Computed values

Crystal	Theory	Nearest surface Ta distance from adsorbate C [Å]	Nearest surface Ta distance from adsorbate H [Å]	Longest C–H bond in the adsorbed species [Å]	C-C bond length of the adsorbed species [Å]
C2H6 adsorbed on the N termination of epsilon-TaN(10-11)	rev-vdW-DF2	2.67	2.21	1.13	1.52